First-principles data

Crystal  Case  Method  Remark  Result
Si(100)-(2×1), with one OH and one H on each dimer, and every OH on the same side of the row  Mo atom (in C12H31MoN4; bonded to 4 N, and to O of the surface) of reacted Mo(NtBu)2(NMe2)2 (turned into C12H31MoN4 (with H from the slab, on O)), coverage 0.42 per nm²  r²SCAN ΔSCF on r²SCAN+rVV10 geometries  not checked against measurements; the surface is metastable, as it has a lower form; other products may be lower; less sure for a transition metal in a compound  initial-state part of the Mo 3d5/2 shift (relative to Mo bonded to 4 N in gaseous Mo(NtBu)2(NMe2)2) 0.98 eV
bare InP(110)  Mo atom (bonded to 6 F, and to P of the surface) of intact adsorbed MoF6, coverage 0.68 per nm²  r²SCAN ΔSCF on r²SCAN+rVV10 geometries  not checked against measurements; less sure for a transition metal in a compound  Mo 3d5/2 initial-state shift vs. Mo bound to 6 F in MoF6(g) -1.55 eV